DFT results

LaZn2Ga3 (space group P6/mmm) by PBEsol → average DOS within approximately ±0.2 eV of the Fermi level 0.409 states/eV per atom, shear modulus (VRH average) 32.57 GPa, Young's modulus (Voigt–Reuss–Hill average) 85.71 GPa, second-order elastic constant C11 118.8 GPa, second-order elastic constant C12 50.61 GPa, second-order elastic constant C13 53.75 GPa
MgPd5Te (space group P4/mmm) by vdW-DF-cx → average DOS within approximately ±0.2 eV of the Fermi level 0.285 states/eV per atom
PtTe (space group R-3m), +1.6% (0001) biaxial strain, out-of-plane dimension fixed by r2SCAN+rVV10 → average DOS within approximately ±0.2 eV of the Fermi level 0.446 states/eV per atom, ⟨vF⟩ 8.092 10⁵ m/s
Nb3Pd2 (space group I4/mmm), +1.5% biaxial strain in the (001) plane by r2SCAN-L → average DOS within approximately ±0.2 eV of the Fermi level 0.832 states/eV per atom
MgZr3Au2NiAl2 (space group Amm2) by r2SCAN+SOC → average DOS within approximately ±0.2 eV of the Fermi level 0.566 states/eV per atom
Nb5VMo2 (space group C2) by HSE06 → average DOS within approximately ±0.2 eV of the Fermi level 0.734 states/eV per atom
TiCo4Ga (space group F-43m) by LDA (VWN) → average DOS within approximately ±0.2 eV of the Fermi level 1.433 states/eV per atom, spin polarization ratio near the Fermi energy -39.58 %, largest local spin magnetic moment μ_spin 0.630 μ_B
NbRu2Al (space group Fm-3m), +1% (001) biaxial strain by r2SCAN+D3(BJ) → average DOS within approximately ±0.2 eV of the Fermi level 0.046 states/eV per atom, total energy per atom referenced to zero strain 4.424 meV atom⁻¹, mean in-plane stress (negative in compression) 4.877 GPa